V3 W1 (space group Fm$\bar{3}$m) by Meep, on r2SCAN -> wire-grid extinction ratio at 365 nm 43.9 dB, wire-grid transmittance at 365 nm 62 %
Al3 C1 Zr5 (space group P6$_{3}$/mcm) by Meep, on r2SCAN -> wire-grid extinction ratio at 365 nm 24.8 dB, wire-grid transmittance at 365 nm 65 %
alpha-elemental magnesium by Meep, on r2SCAN -> wire-grid extinction ratio at 365 nm 20.5 dB, wire-grid transmittance at 365 nm 85 %
Ni4 Sc1 Sn1 (space group F$\bar{4}$3m) by Meep, on r2SCAN -> wire-grid extinction ratio at 365 nm 28.9 dB, wire-grid transmittance at 365 nm 67 %
YTaC2 (space group R-3m) by Meep, on r2SCAN -> wire-grid extinction ratio at 365 nm 18.1 dB, wire-grid transmittance at 365 nm 66 %
Pt1 Si1 Sm1 (space group I4$_{1}$md) by Meep, on r2SCAN -> wire-grid extinction ratio at 365 nm 16.1 dB, wire-grid transmittance at 365 nm 68 %
MnAl2Si (space group P42/mnm) by Meep, on r2SCAN with the gap of HSE06 -> wire-grid extinction ratio at 365 nm 41.5 dB, wire-grid transmittance at 365 nm 61 %
Ir2 La8 Ru3 (space group C2/m) by Meep, on r2SCAN -> wire-grid extinction ratio at 365 nm 30.7 dB, wire-grid transmittance at 365 nm 66 %
ScCr2SbO8 (space group Cm) by Meep, on r2SCAN+U with the gap of HSE06 -> wire-grid extinction ratio at 365 nm 4.1 dB, wire-grid transmittance at 365 nm 86 %
MnCo8 (space group I4/mmm) by Meep, on r2SCAN -> wire-grid extinction ratio at 365 nm 30.8 dB, wire-grid transmittance at 365 nm 69 %
SrLaFeRuO6 (space group Pc) by Meep, on r2SCAN with the gap of HSE06 -> wire-grid extinction ratio at 365 nm 6.4 dB, wire-grid transmittance at 365 nm 79 %
La3MgN (space group Pm-3m), gap: HSE06, wavelength: 365, period: 100, width: 30, height: 150 by Meep, on PBEsol -> wire-grid extinction ratio at 365 nm 15.3 dB, wire-grid transmittance at 365 nm 62 %
V (space group Pm-3n) by Meep, on r2SCAN+rVV10 -> wire-grid extinction ratio at 365 nm 43.6 dB, wire-grid transmittance at 365 nm 62 %
YPtBi (space group F-43m) by Meep, on r2SCAN -> wire-grid extinction ratio at 365 nm 21.3 dB, wire-grid transmittance at 365 nm 66 %
In1 Mn2 Ti3 (space group P4/mmm) by Meep, on r2SCAN -> wire-grid extinction ratio at 365 nm 39.0 dB, wire-grid transmittance at 365 nm 66 %
Er5 Hg1 Tl3 (space group P6$_{3}$/mcm) by Meep, on r2SCAN -> wire-grid extinction ratio at 365 nm 22.0 dB, wire-grid transmittance at 365 nm 65 %
Ba2 Ni5 Si4 (space group C2/m) by Meep, on r2SCAN -> wire-grid extinction ratio at 365 nm 19.3 dB, wire-grid transmittance at 365 nm 65 %
N3 Si1 Ti4 (space group P6$_{3}$/mmc) by Meep, on r2SCAN -> wire-grid extinction ratio at 365 nm 16.6 dB, wire-grid transmittance at 365 nm 62 %
tricopper silicide (Cu$_{3}$Si) (space group P6$_{3}$/mmc) by Meep, on r2SCAN -> wire-grid extinction ratio at 365 nm 26.8 dB, wire-grid transmittance at 365 nm 67 %
Gd2Mo4O15 (space group P-1) by Meep, on r2SCAN+U with the gap of HSE06 -> wire-grid extinction ratio at 365 nm 0.0 dB, wire-grid transmittance at 365 nm 96 %
PbPr3Te2 (space group Immm) by Meep, on r2SCAN -> wire-grid extinction ratio at 365 nm 20.4 dB, wire-grid transmittance at 365 nm 67 %
Cd1 H2 Ho2 (space group I4/mmm) by Meep, on r2SCAN -> wire-grid extinction ratio at 365 nm 20.4 dB, wire-grid transmittance at 365 nm 64 %
Co3 Fe4 Ge1 (space group R$\bar{3}$m) by Meep, on r2SCAN -> wire-grid extinction ratio at 365 nm 27.4 dB, wire-grid transmittance at 365 nm 67 %
Hf3 N4 Zr1 (space group Pm$\bar{3}$m) by Meep, on r2SCAN -> wire-grid extinction ratio at 365 nm -1.6 dB, wire-grid transmittance at 365 nm 24 %